Calculated properties

We ran PET-OMAD-S (machine-learned potential) on TaNb2N3 [#8] (-1.5% (001) biaxial strain) and found that its V/N is 10.4 Å³ per atom.

When a two-dimensional crystal of HgZnCl4 (keeping the HgZnBr4 lattice) is calculated with LAK, the ionisation energy is 8.04 eV.

We ran EAM (force field) on W4Mo3 [#42] and found that its VRH shear modulus G is 143.1 GPa and its modulus of elasticity (Hill average) is 369.4 GPa.

When RuRhNiAl3 [#99] is calculated with MACE-MPA-0 (machine-learned potential) (remark: without LO-TO splitting), the highest-frequency Γ mode without LO–TO splitting is 345 cm-1.